Computed values

| crystal | space group | system | method | phonon frequency below which 50% of the heat is carried [cm⁻¹] | phonon frequency below which 90% of the heat is carried [cm⁻¹] |
|---|---|---|---|---|---|
| RbS₂Tb | #166 | for T = 300 K | r²SCAN+rVV10 | 57 | 106 |
| CdS₃Zn₂ | #9 | for T = 300 K | r2SCAN meta-GGA | 38 | 80 |
| Ga₄GeSb₂Te | #121 | for T = 300 K | r²SCAN+rVV10 | 41 | 83 |
| Bi₂Ge₂Te₅ | #160 | for T = 600 K | r²SCAN+rVV10 | 33 | 78 |
| O₆Ta₂Zn | #150 | for T = 300 K | r2SCAN meta-GGA | 53 | 169 |
| Mg₂S₈VY₃ | #166 | for T = 300 K | r2SCAN meta-GGA | 44 | 104 |
| AgF₆GaNi | #163 | for T = 300 K | r²SCAN+U | 52 | 226 |
| FGaO₄S | #2 | for T = 600 K | r2SCAN meta-GGA | 83 | 286 |